First-principles data

| formula | space group | system | theory | result |
|---|---|---|---|---|
| cubic Rh3YC | Pm-3m | ε = +3% along [111], all other strain components zero | DFT (PBEsol) | mean nearest-neighbor separation 2.248 Å; shortest center-to-vertex distance in the Rh coordination polyhedron 2.082 Å; maximum first-shell bond length around rhodium 2.082 Å |
| SiSSe | P3m1 | - | PET-OMat-S+D3(BJ) (machine-learned potential) | Hill shear modulus 25.52 GPa; Hill-averaged Young's modulus 65.56 GPa; elastic stiffness constant C11 158.9 GPa; elastic stiffness constant C12 42.25 GPa; elastic stiffness constant C13 24.32 GPa; elastic stiffness constant C33 45.19 GPa |
| monoclinic AlGaN2 | Cm | -1.2% (100) biaxial strain | DFT (PBE) | maximum first-shell bond length around nitrogen 1.968 Å; strain perpendicular to the (100) plane 0.580 % |
| hexagonal NiRbCl3 | P6_3/mmc | +1% [0001] uniaxial strain | DFT (PBE) | magnetic moment 0.4 μB per atom |